Computed values

r²SCAN run on AgF (silver fluoride) (P6_3/mmc, #194) finished: electric field gradient Vzz at Ag = -5.14 ×10²¹ V/m², quadrupole asymmetry parameter for silver = 0.00, electric field gradient Vzz at F = 4.05 ×10²¹ V/m², quadrupole asymmetry parameter for fluorine = 0.00